Simulation summary

Q: What does LAK on r2SCAN geometries give for an O atom (bonded to 1 In, 1 Ga and 2 Zn; 2.99 Å from the defect) at an O vacancy (charge 0; the missing O was bonded to 2 In and 2 Zn; nearest metals Zn at 1.7 Å, In at 2.0 Å, Zn at 2.3 Å, In at 2.5 Å and In at 3.2 Å) in amorphous In-Ga-Zn oxide (In:Ga:Zn = 3:1:2) (remark: such values missed their lab check; a learned potential made the glass; it may ionize in a larger cell)?
A: The C_Q(¹⁷O) is -2.92 MHz.

Task: estimate the r2SCAN result for an O atom (bonded to 3 In and 1 Ga; 3.05 Å from the defect) at an O vacancy holding one H (charge +1; as H on metal; the missing O was bonded to 1 In, 1 Ga and 1 Zn; nearest metals Ga at 2.0 Å, In at 2.3 Å, Zn at 2.5 Å, Ga at 2.8 Å and Ga at 3.2 Å) in amorphous InGaZnO4 (remark: such values missed their lab check; a learned potential made the glass).
Answer: C_Q(¹⁷O) 1.41 MHz and asymmetry parameter of the nuclear quadrupole interaction 0.13